## CsPt2P2 (space group I4/mmm, no. 139)
r2SCAN, from the optical spectrum results
free-carrier plasma energy: 5.07 eV

## Th2Pd3Ge4 (space group Cmcm, no. 63)
PBEsol, Reuss's bound at 300 K results
Reuss-averaged bulk modulus at 300 K (PBEsol): 130.5 GPa

## VW (space group Imma, no. 74)
r2SCAN results
V/N: 14.5 Å³ per atom

## Ag2Sn (space group Cmcm, no. 63)
r2SCAN results
formation energy: 0.08 eV per atom

## cadmium aluminum oxide (space group I-4, no. 82)
r2SCAN results
remark: without LO-TO splitting
highest phonon wavenumber at q = 0 (without LO–TO splitting): 820 cm-1

## LuCuS2 (space group P3m1, no. 156)
HSE06 results
calculated minimum direct energy gap: 3.13 eV

## NiIrH6 (space group P-1, no. 2)
r2SCAN results
largest atomic magnetic moment: 0.36 μ_B
volume magnetization μ_0M: 0.02 T
absolute spin polarisation at the Fermi level: 3 %
magnetic energy difference ΔE = E_other − E_FM (lowest-energy other order): -339 meV per magnetic atom

## delta-Pd2Al3 (space group P-3m1, no. 164)
optB86b-vdW results
V/N: 16.0 Å³ per atom

## Sr2MgPt2 (space group Immm)
r2SCAN results
V/N: 24.7 Å³ per atom

## ordered NbSBr0.5Cl0.5 (space group P3m1, no. 156)
vdW-DF-cx results
density: 5.14 g/cc
E_compound − E_competing phases: 42 meV atom⁻¹

## PmTaO4 (space group P2/c, no. 13)
HSE06 results
remark: 4f levels left out
calculated bandgap energy: 5.61 eV

## Lu2S (space group R-3m)
r2SCAN results
remark: the magnetic order is undecided
net spin moment: 0.06 μ_B/atom

## CaMg2Si2 (space group P4/mmm)
PBEsol results
electron-phonon resistivity at 300 K: 11.1 uOhm cm

## RbSr2LaF8 (space group I4/mmm, no. 139), temperature: 300
Boltzmann equation in PET-MAD, on a structure that the potential relaxed and DFT didn't results
κ_C/(κ_P + κ_C) at 300 K (phonon BTE, ML potential): 10 %
τ_4ph⁻¹/τ_tot⁻¹ for heat-carrying phonons at T = 300 K (machine-learned potential, Boltzmann equation): 7 %
Λ at κ_cum/κ_L = 0.5 (MLP-based phonon BTE, 300 K): 27.0 nm

## Sc2ZrAlC2 (space group P6_3/mmc, no. 194), wavelength: 633, thickness: 10
PBEsol, from the optical spectrum results
free-carrier plasma energy: 4.01 eV

## KYI3 (space group P6_3, no. 173)
r2SCAN+rVV10 results
V/N: 40.9 Å³ per atom

## LiLaBi2 (space group P4/nmm, no. 129)
r2SCAN results
density: 8.18 g/cc
E_compound − E_competing phases: -13 meV atom⁻¹
DOS at the Fermi level: 0.30 per eV per atom

## SrBi3 (space group I4/mmm, no. 139), wavelength: 555, thickness: 10
r2SCAN results
minimum plasma frequency over polarization directions: 4.81 eV
principal plasma energy ratio ħω_p,mid/ħω_p,max: 1
555 nm reflectivity: 68 %
localized surface plasmon resonance quality factor −ε_1/ε_2 at 555 nm: 0.70
perceptual lightness L*: 87
red–green coordinate a*: 1

## Ti4RhAg (space group P4/mmm, no. 123)
phonons alone in r2SCAN, at 300 K results
electron mean free path λ at 300 K (r2SCAN): 7.5 nm

## half-Heusler HfIrSb
DD-r2SCANH with spin-orbit coupling results
calculated bandgap energy: 1.60 eV

## RbAg3TeSe (space group C2/m, no. 12)
r2SCAN+rVV10 results
hole effective mass in the heaviest direction: 7.66 m0
VB1–VB2 splitting at the VBM: 0.30 eV
minimum interband spacing to the next-higher band over near-edge electron states: 1.05 eV
closest approach in energy of the top valence band to the next lower band around the VBM: 0.18 eV
larger of the average electron and hole effective masses: 0.44 m0
contrast between electron and hole directions: 14.5

## K3SrPd (space group P-3m1, no. 164)
r2SCAN+rVV10 results
density: 1.85 g/cc
cohesion energy: 2.00 eV per atom
DOS at the Fermi level: 0.636 per eV per atom

## Mo7Mn (space group Im-3m, no. 229)
phonons alone in PBEsol, with the spins held in order, at 300 K results
phonon-limited electrical resistivity at 300 K: 9.74 uOhm cm
phonon-limited electron mean free path at 300 K: 9.6 nm

## ordered Cs0.5K0.5ClF (space group I4mm, no. 107)
at 0 K, r2SCAN results
maximum r_ij^S: 12.40 pm/V
maximum n³r (clamped): 73.4 pm/V
maximum clamped electro-optic figure of merit n³r/ε (ε along the field): 7.76 pm/V